orthorhombic PtNiSi2 [Pmc21] was studied in PBE, where its volume equals 13.9 Å³ per atom.
Within LDA, orthorhombic GeHf3O8 [Immm] is found to have a hole mass (harmonic mean over directions) of 1.742 m_e.
Within PBEsol, orthorhombic YSc5N6 [Pmmm] ((001) plane strained biaxially by -1.6%) is found to have a volume of 11.4 Å³ per atom.
Within PBE, tetragonal Pb2SnTiO6 [P4/mmm] is found to have a formation energy of -1.85 eV per atom.
Within LDA, CdSn5O6 [Pmm2] (-4.5% biaxial strain in the (001) plane, other dimensions held) is found to have a density of states within about 0.4 eV of the Fermi level of 0.133 states/eV per atom, an energy relative to the unstrained cell of 42.36 meV/atom and a mean in-plane stress, positive in tension of -10.69 GPa.
Within AM05, tetragonal ordered Ge0.25Si0.75 [P-4m2] is found to have a calculated band gap of 0.30 eV.
trigonal In3Al3N5P [P3m1] ((0001) plane strained biaxially by +0.8%) was studied in r2SCAN (remark: doubtful), where its energy relative to the unstrained cell equals 0.904 meV/atom.
Within PBE, matlockite-type SrFBr (-2% strain applied along the [110] axis) is found to have an energy relative to the unstrained cell of 1.391 meV/atom and a uniaxial stress, positive in tension of -0.976 GPa.
Within r2SCAN, rhombohedral CuAuO2 [R-3m] (at 6 GPa) is found to have a volume of 11.3 Å³ per atom.
HfSnO4 [Cmmm] (-2% uniaxial strain along [010]) was studied in PBEsol, where its calculated smallest direct gap equals 2.337 eV.
Within TPSS, In5PSb4 [R3m] is found to have a calculated band gap of 0.00 eV.
In the lab, BaTiO3 (P4mm) shows an electron mass of 6.5 m_e (n-type). Within LDA, tetragonal BaTiO3 [P4mm] ((100) plane strained biaxially by -1.5%) is found to have a mean electron effective mass of 0.54 electron masses.
Within PET-OMAD-S+D3(BJ) (machine-learned potential), trigonal MgZn2S3 [P3m1] ((0001) plane strained biaxially by +3%) is found to have an energy relative to the unstrained cell of 14.34 meV/atom and a mean in-plane stress, positive in tension of 3.782 GPa.
cubic LaAlO3 [Pm-3m] (-4.5% strain applied along the [111] axis) was studied in SevenNet-l3i5 (machine-learned potential), where its energy relative to the unstrained cell equals 25.53 meV/atom and its uniaxial stress, positive in tension equals -16.63 GPa.
tetragonal ordered Sn0.5Si0.5O2 [I-4] was studied in GW (G0W0 from PBE), where its calculated smallest direct gap equals 6.255 eV.
Within LDA, an isolated sheet of InGe2SbS5 (both in-plane lattice constants changed by +3.6%) is found to have a mean electron effective mass of 0.26 electron masses.